When interstitial H next to interstitial O in bixbyite In2O3 (space group Ia-3) (charge -1, atom: In with 6 O at 2.03 to 2.22 Å, 4.2 Å from the defect) is calculated with PBEsol ΔSCF on r2SCAN geometries (remark: such values missed their lab check, which had only other elements), the core-level In 3d binding-energy shift (relative to the same site in the perfect crystal) is -0.48 eV and the core-level In 3d binding-energy shift (relative to the mean over In's sites in the perfect crystal) is -0.51 eV.